Computed values

When the Y self-interstitial (Yᵢ) in xenotime YPO₄ (I4₁/amd) (in the growth environment that most promotes this defect) is calculated with r2SCAN with HSE06 band edges, the formation energy with Fermi level at valence band top (charge +3) is -5.41 eV, the formation energy with Fermi level at valence band top (charge +2) is -1.26 eV, the formation energy with Fermi level at valence band top (charge +1) is 2.60 eV, the formation energy with Fermi level at valence band top (charge 0) is 8.23 eV, the formation energy with Fermi level at valence band top (charge -1) is 13.17 eV and the formation energy with Fermi level at valence band top (charge -2) is 20.18 eV.
We ran HSE06 on monoclinic TaInO₄(111̄) surface (terminated by O over O and O, from the bulk band edges) and found that its electron affinity is 3.2 eV.
When the (110) surface of zinc-blende InSb (F-43m) (ending in InSb over InSb) is calculated with r2SCAN+rVV10, the outer atoms move out from slab middle (In) is -0.56 Å and the outer atoms move out from slab middle (Sb) is 0.30 Å.
When hexagonal Cr₂P(112̄1) surface (P6̄2m) (terminated by CrP over Cr) is calculated with r2SCAN, the work function is 4.3 eV.